crystal & space group & system & functional & remark & result & lab value \\
\hline
V$_6$RuCo & Pm-3, No. 200 & Co-site Cu, 1 in 4 & PBEsol & - & D(E) averaged from about 0.4 eV below to about 0.4 eV above E$_F$ 0.940 states/eV per atom & - \\
KMnF4 & P21/c & (010) surface, 3.8 Å film & PBEsol & - & VBM depth below vacuum 6.21 eV & - \\
ordered Cd$_{0.625}$Zn$_{0.375}$S$_{0.875}$Se$_{0.125}$ & P3m1, No. 156 & neutral Cd vacancy defect (site 3 of 5), 48-atom cell, from the pure elements & LDA & doubtful: it includes the strain energy of another functional's geometry & formation energy E$_f$ 4.14 eV & - \\
KCuCl$_2$ & - & (11-20)-oriented film, about 10 Å thick (on the ordered crystal's own axes), with Cs for the outermost K & PBEsol & - & mean nearest-neighbor separation 2.356 Å; z$_{max}$ − z$_{min}$ of the atomic positions 7.634 Å; nearest-neighbor distance between a substituted site and the rest of the film 3.333 Å & - \\
Fe2Pt4Ni3 & C2/m & - & BEEF-vdW & - & theoretical VBM–CBM gap 0.00 eV & - \\
ScRhCuSi$_2$ & I-4m2, No. 119 & - & PBEsol & - & c$_{33}$ 255.7 GPa; c$_{44}$ 67.28 GPa; VRH Poisson's ratio 0.338; polycrystalline longitudinal sound velocity 6.120 km s⁻¹; transverse sound velocity v$_t$ of the polycrystalline aggregate 3.028 km s⁻¹; Debye temperature from elastic constants 412.9 K & - \\
La$_3$ZnIn$_2$ (10-10) & P-3m1, No. 164 & 14.1 Å film & r²SCAN+D3(BJ)+SOC & doubtful: it includes the strain energy of another functional's geometry & surface formation energy 1.05 J/m^2 & - \\
Mg3Hg2Se5 & I-4m2 & - & PBEsol & - & theoretical VBM–CBM gap 0.57 eV & - \\
Na$_2$CrMoO$_4$ & P2/m, No. 10 & Mo-site Sb, 1 in 4 & r²SCAN+rVV10 & - & maximum local spin moment 2.617 Bohr magnetons & - \\
ordered RhZn$_2$Ge$_{0.5}$Si$_{0.5}$ & P-6m2, No. 187 & neutral Ge self-interstitial, 32-atom cell, from the pure elements & r²SCAN-L & doubtful: it includes the strain energy of another functional's geometry & formation energy E$_f$ 2.23 eV & - \\
FePd3 & P63/mmc & Mo substituting for Fe, 1 in 6 & PBEsol & - & D(E) averaged from about 0.4 eV below to about 0.4 eV above E$_F$ 0.886 states/eV per atom; DOS spin polarization near E$_F$ -36.71 %; net spin magnetic moment per cell 20.86 Bohr magnetons; maximum local spin moment 3.332 Bohr magnetons & - \\
ordered In$_{0.8}$Al$_{0.2}$P$_{0.6}$Sb$_{0.4}$ & I-4m2, No. 119 & - & PBEsol & - & E$_{form}$ -0.14 eV atom⁻¹ & - \\
ordered Ga$_{0.75}$Al$_{0.25}$N & I-42m, No. 121 & neutral Ga vacancy defect (site 2 of 2), 32-atom cell & SCAN & - & net spin magnetic moment per cell 1 Bohr magnetons; maximum local spin moment 0.198 Bohr magnetons & - \\
Ti$_2$NbAl$_3$ & Cmmm, No. 65 & - & HSE06 & - & D(E) averaged from about 0.2 eV below to about 0.2 eV above E$_F$ 0.484 states/eV per atom & - \\
CrB-type ScGa (100) & - & 4.0 Å film & r²SCAN & - & surface formation energy 1.63 J/m^2 & - \\
Hf4Ti2CN5 & P1 & - & PBEsol & - & D(E) averaged from about 0.4 eV below to about 0.4 eV above E$_F$ 0.314 states/eV per atom & - \\
La2Cu7AgSi4 & Cm & - & PET-OMAD-S (machine-learned potential) & - & incompressibility 113 GPa & - \\
La$_8$Zn (110) & I4/mmm, No. 139 & 22.6 Å film & r²SCAN+SOC & doubtful: it includes the strain energy of another functional's geometry & surface formation energy 0.69 J/m^2 & - \\
CuAu-type NbIr & - & Nb-site Rh, 12.5% Rh & HSE06 & - & D(E) averaged from about 0.4 eV below to about 0.4 eV above E$_F$ 0.555 states/eV per atom & - \\
NaCl-type SrS & - & - & MS2 & doubtful: it includes the strain energy of another functional's geometry & E$_{form}$ -2.36 eV atom⁻¹ & formation enthalpy = -108 kcal/mol (298 K) \\
CuGa$_2$Te$_4$ & I-42m, No. 121 & neutral interstitial H, 35-atom cell & r²SCAN & - & D(E) averaged from about 0.4 eV below to about 0.4 eV above E$_F$ 0.375 states/eV per atom & - \\
Ti$_3$Rh$_2$In$_3$ & P-62m, No. 189 & Ti-site Ta, 1 in 9 & mBEEF & doubtful: it includes the strain energy of another functional's geometry & energy of substitution 1.12 eV & - \\
RhPt (10-11) & R-3m, No. 166 & 9.4 Å film & r²SCAN & - & surface formation energy 2.17 J/m^2 & - \\
3R-CuInO$_2$ & - & In-site Zn, 1 in 7 & mTASK & - & net spin magnetic moment per cell 1 Bohr magnetons; maximum local spin moment 0.145 Bohr magnetons & - \\
Tl$_2$SnF$_2$Cl$_4$ & C2/m, No. 12 & - & r²SCAN+rVV10 & - & unit cell dimension a 8.996 Å; b-axis length 9.866 Å; length of lattice vector c 6.656 Å & - \\
RbK4CuO2Se & P4/mmm & v_Rb⁰, 36-site supercell & LDA+U & - & net spin magnetic moment per cell 1 Bohr magnetons; maximum local spin moment 0.096 Bohr magnetons & - \\
MnSi$_2$ (001) & I4/mmm, No. 139 & 14.6 Å film & BLYP+SOC & doubtful: it includes the strain energy of another functional's geometry & surface formation energy 0.86 J/m^2 & - \\
RbBrF$_6$ (11-20) & R-3m, No. 166 & 11.7 Å film & HSE06 & - & theoretical VBM–CBM gap 5.22 eV & - \\
SrSi2-type BaSi$_2$ & - & Si-site Ge, 1 in 32 & optB88-vdW & doubtful: it includes the strain energy of another functional's geometry & energy of substitution -0.19 eV & - \\
La$_2$Pt$_4$CuSi$_3$ & C222, No. 21 & Si-site In (5-fold site), 1 in 9 & N12 & - & D(E) averaged from about 0.4 eV below to about 0.4 eV above E$_F$ 0.532 states/eV per atom & - \\
Sc$_4$OsCl$_4$ & C2/c, No. 15 & - & r²SCAN & - & E$_{form}$ -1.71 eV atom⁻¹ & - \\
AuCu2In4 & - & (100) film, about 11 Å thick (on the ordered crystal's own axes), with Ag for the outermost In & vdW-DF2 & - & theoretical VBM–CBM gap 0.00 eV & - \\